{"compound": "ThCr2Si2-type BaPd2As2", "space_group": "I4/mmm", "system": "at 3 GPa", "method": "PBEsol+DMFT", "largest lasting moment of a d shell in the paramagnet [μB]": 0.018, "largest instantaneous moment of a d shell [μB]": 0.704, "mass enhancement of the quasiparticles": 1.023}
{"compound": "NaLi2MoO4", "space_group": "P-42c", "method": "PBEsol+DMFT", "largest lasting moment of a d shell in the paramagnet [μB]": 0.813, "largest instantaneous moment of a d shell [μB]": 1.635}